Crystal	Space group	Functional	Remark	Formation energy [eV per atom]
trigonal Ga3AlN3P	P3m1, no. 156	revPBE	doubtful: it includes the strain energy of another functional's geometry	-0.28
triclinic LaB2O4Br	P-1, no. 2	GGA-PBE	doubtful: it includes the strain energy of another functional's geometry	-2.68
trigonal hafnium zirconium nitride (HfZr2N3)	P-3m1, no. 164	vdW-DF-C09	doubtful: it includes the strain energy of another functional's geometry	-2.25
monoclinic gallium aluminum oxide (Ga3AlO6)	Cm, no. 8	SevenNet-0 (machine-learned potential)	-	-2.18